Calculated properties

Q: What does revTPSS give for Ba<sub>Hf</sub> in zircon-type HfSiO<sub>4</sub> (1 of 8 replaced)?
A: The total magnetization of the cell is 2 μB and the maximum local spin moment is 0.184 μB.

Q: What does r²SCAN give for Pt<sub>Co</sub> (next to 6 Al and 6 Co) in Co<sub>2</sub>Cu<sub>5</sub>Al<sub>5</sub> intermetallic in P3m1, #156 (x_Pt = 25%) (remark: doubtful: two programs disagree under PBEsol)?
A: The total magnetization of the cell is 3.515 μB and the maximum local spin moment is 1.461 μB.

Task: estimate the PBEsol result for Ru substituting for Sn in Sr2SnO4 in P42/ncm (1 in 4).
Answer: total magnetization of the cell 2 μB and maximum local spin moment 1.156 μB

Q: What does r²SCAN give for Co<sub>Cu</sub> (site 1 of 2) in Ba<sub>2</sub>YCu<sub>4</sub>O<sub>8</sub> (Y124) (x_Co = 25%) (remark: doubtful)?
A: The total magnetization of the cell is 1.907 μB and the maximum local spin moment is 1.723 μB.

Q: What does PBEsol+D3(BJ) give for Te substituting for I in NaICl2 in R-3m (1 in 7)?
A: The total magnetization of the cell is 1 μB and the maximum local spin moment is 0.738 μB.

Task: estimate the r²SCAN result for As substituting for S (next to 1 Th) in Cs2BaThS4 in P2/m (12.5% As).
Answer: total magnetization of the cell 1 μB and maximum local spin moment 0.598 μB

Q: What does LDA give for neutral V<sub>W</sub> (next to 3 S and 3 Se) in W<sub>2</sub>Mo<sub>3</sub>S<sub>6</sub>Se<sub>4</sub> in Cm, #8 (30 atoms/cell) (remark: doubtful: the moment doesn't fit the electron count, so bands are partly filled on this k-mesh)?
A: The total magnetization of the cell is 0.649 μB and the maximum local spin moment is 0.109 μB.

Task: estimate the r2SCAN+D3(BJ)-ATM result for Re substituting for Ta in Ba2LaTaO6 in R-3 (1 in 4).
Answer: total magnetization of the cell 2 μB and maximum local spin moment 1.074 μB

Task: estimate the LDA result for Cs<sub>Ba</sub> (site 3 of 3) in barium niobium oxide Ba<sub>4</sub>Nb<sub>2</sub>O<sub>9</sub> in P6<sub>3</sub>/m, #176 (1 of 8 replaced).
Answer: total magnetization of the cell 1 μB and maximum local spin moment 0.228 μB

Task: estimate the PBEsol result for Ba<sub>K</sub> in rubidium potassium mercury telluride RbKHgTe in F-43m, #216 (1 of 8 replaced) (remark: doubtful: the moment doesn't fit the electron count, so bands are partly filled on this k-mesh).
Answer: total magnetization of the cell 0.669 μB and maximum local spin moment 0.027 μB

Task: estimate the r²SCAN result for O<sub>N</sub> (site 2 of 8) in indium aluminum nitride InAl<sub>3</sub>N<sub>4</sub> in Pm, #6 (1 of 16 replaced).
Answer: total magnetization of the cell 0.926 μB and maximum local spin moment 0.110 μB

Task: estimate the LDA result for Sb<sub>Se</sub> (site 6 of 6) in magnesium zinc selenide MgZnSe<sub>2</sub> in P3m1, #156 (x_Sb = 5.56%).
Answer: total magnetization of the cell 0.970 μB and maximum local spin moment 0.492 μB

Q: What does MS0 give for S substituting for F (6-fold site) in Rb3NiF7 in P4/mbm (1 in 28)?
A: The total magnetization of the cell is 1 μB.

Q: What does optB88-vdW give for a neutral Bi vacancy in BaBiBO4 in C2/m (42-atom cell)?
A: The total magnetization of the cell is 1 μB and the maximum local spin moment is 0.293 μB.

Q: What does PBEsol give for Sr<sub>Sc</sub> (site 1 of 3) in scandium gallium aluminum nitride Sc<sub>3</sub>GaAl<sub>4</sub>N<sub>8</sub> in Cm, #8 (1 of 6 replaced)?
A: The total magnetization of the cell is 1 μB and the maximum local spin moment is 0.388 μB.

Task: estimate the MGGAC result for neutral V<sub>Sc</sub> in scandium chromium aluminum oxide ScCr<sub>2</sub>AlO<sub>6</sub> in R3, #146 (40 atoms/cell).
Answer: total magnetization of the cell 21 μB and maximum local spin moment 2.877 μB

Task: estimate the HSE03 result for neutral Ru<sub>Fe</sub> (site 1 of 3) in strontium ruthenium iron oxide Sr<sub>4</sub>RuFe<sub>3</sub>O<sub>12</sub> in P4/mmm, #123 (40 atoms/cell).
Answer: total magnetization of the cell 32 μB and maximum local spin moment 4.062 μB

Q: What does PBEsol give for Au<sub>Mg</sub> in chalcopyrite MgSiAs<sub>2</sub> (1 of 16 replaced) (remark: doubtful: the moment doesn't fit the electron count, so bands are partly filled on this k-mesh)?
A: The total magnetization of the cell is 0.744 μB and the maximum local spin moment is 0.105 μB.

Task: estimate the PBEsol result for O<sub>H</sub> (site 1 of 2) in cesium magnesium hydride CsMgH<sub>3</sub> in R-3m, #166 (x_O = 3.7%) (remark: doubtful: the moment doesn't fit the electron count, so bands are partly filled on this k-mesh).
Answer: total magnetization of the cell 0.824 μB and maximum local spin moment 0.120 μB

Task: estimate the HLE16 result for N<sub>O</sub> in strontium zirconium manganese oxide Sr<sub>2</sub>ZrMnO<sub>6</sub> in Fm-3m, #225 (1 of 24 replaced) (remark: not the ground state; doubtful).
Answer: total magnetization of the cell 11 μB and maximum local spin moment 3.375 μB

Task: estimate the r2SCANh result for Ta substituting for Hg in stannite Cu2HgSiTe4 in I-42m (1 in 5) (remark: doubtful: a missing or small moment may come from starting with too little spin, or none).
Answer: total magnetization of the cell 1 μB and maximum local spin moment 1.015 μB

Q: What does vdW-DF2 give for neutral V<sub>Zn</sub> (site 2 of 3) in magnesium cadmium zinc oxide Mg<sub>3</sub>Cd<sub>2</sub>Zn<sub>3</sub>O<sub>8</sub> in P3m1, #156 (48 atoms/cell) (remark: doubtful: the moment doesn't fit the electron count, so bands are partly filled on this k-mesh)?
A: The total magnetization of the cell is 1.585 μB and the maximum local spin moment is 0.294 μB.

Q: What does r²SCAN give for Ni<sub>Sn</sub> in kesterite-type Cu<sub>2</sub>ZnSnS<sub>4</sub> (1 of 5 replaced)?
A: The total magnetization of the cell is 2 μB and the maximum local spin moment is 1.300 μB.

Q: What does r²SCAN give for O substituting for F in NiS6F2 in C2/m (1 in 8)?
A: The total magnetization of the cell is 1 μB and the maximum local spin moment is 0.539 μB.

Task: estimate the SOGGA result for Ga<sub>Cu</sub> in FePt<sub>6</sub>Cu intermetallic in P4/mmm, #123 (1 of 4 replaced) (remark: doubtful).
Answer: total magnetization of the cell 16.37 μB

Q: What does PBEsol give for P<sub>Se</sub> (site 2 of 6) in a sheet of ScBi<sub>2</sub>SbSe<sub>6</sub> (1 of 24 replaced) (remark: doubtful)?
A: The total magnetization of the cell is 0.292 μB and the maximum local spin moment is 0.035 μB.

Task: estimate the PBEsol result for neutral V<sub>P</sub> (site 3 of 4) in In<sub>3</sub>Al<sub>3</sub>P<sub>4</sub>As<sub>2</sub> in P3m1, #156 (36 atoms/cell) (remark: doubtful: the moment doesn't fit the electron count, so bands are partly filled on this k-mesh).
Answer: total magnetization of the cell 0.875 μB and maximum local spin moment 0.068 μB

Q: What does HSE06 give for neutral V<sub>In</sub> (site 7 of 8) in In<sub>8</sub>P<sub>7</sub>Sb in R3m, #160 (48 atoms/cell) (remark: doubtful)?
A: The total magnetization of the cell is 0.500 μB and the maximum local spin moment is 0.084 μB.

Q: What does LDA give for Sb substituting for Ta in TaNb2MoS8 in P-6m2 (1 in 4) (remark: doubtful)?
A: The total magnetization of the cell is 0.003 μB.

Task: estimate the PBEsol result for a strontium-on-lanthanum substitution in rhombohedral LaCrO3 (1 out of 8) (remark: doubtful).
Answer: total magnetization of the cell 0.001 μB and maximum local spin moment 2.049 μB

Q: What does HSEsol give for Ta<sub>Co</sub> in L12-ordered CoPt<sub>3</sub> (1 of 8 replaced) (remark: doubtful)?
A: The total magnetization of the cell is 23.32 μB.

Q: What does rVV10 give for Ga<sub>Sn</sub> (site 2 of 2) in tin bismuth tantalum oxide Sn<sub>2</sub>BiTaO<sub>6</sub> in R3, #146 (1 of 8 replaced)?
A: The total magnetization of the cell is 1 μB and the maximum local spin moment is 0.167 μB.